Calculated properties

When Y2Sc3SiTe5 in C2/m is calculated with r2SCAN, the theoretical density is 5.149 g/cm^3, the average nearest-neighbor distance is 2.853 Å, the a-axis lattice constant is 13.27 Å, the length of lattice vector b is 5.958 Å, the c lattice constant is 8.443 Å and the lattice parameter β (conventional cell) is 109.0 °.

We ran PBEsol on Fe4Cu2Al3Ga3 in I4/mmm and found that its theoretical density is 7.324 g/cm^3, its average nearest-neighbor distance is 2.469 Å, its a-axis lattice constant is 4.129 Å, its c lattice constant is 17.03 Å, its mean Al–neighbor distance (14 nearest neighbors) is 2.673 Å and its mean Ga–neighbor distance (14 nearest neighbors) is 2.672 Å.

We ran r2SCAN on ordered AgAlS0.5Te1.5 in C2 and found that its theoretical density is 5.071 g/cm^3, its average nearest-neighbor distance is 2.486 Å, its a-axis lattice constant is 12.99 Å, its length of lattice vector b is 6.276 Å, its c lattice constant is 6.152 Å and its lattice parameter β (conventional cell) is 116.7 °.

When OsRbCsO4 in I-4 is calculated with HSE06, the theoretical density is 4.033 g/cm^3, the average nearest-neighbor distance is 2.109 Å, the a-axis lattice constant is 6.750 Å, the c lattice constant is 8.542 Å, the mean Rb–neighbor distance (4 nearest neighbors) is 2.828 Å and the mean Cs–neighbor distance (4 nearest neighbors) is 3.043 Å.